KNaNb2O6 (Pm), Sr_K, substitution level 1/4
functional: r2SCAN+rVV10
remark: doubtful
substitution energy E_sub: -2.4 eV

kesterite Cu2ZnGeS4 (I-4), Te substituting for Cu (site 2 of 2), 1 in 8
functional: DFT (PBEsol)
remark: doubtful: the cells may differ in a second way, such as a distortion that only some of them made, so their differences needn't come from the stated change
substitution energy E_sub: 3.0 eV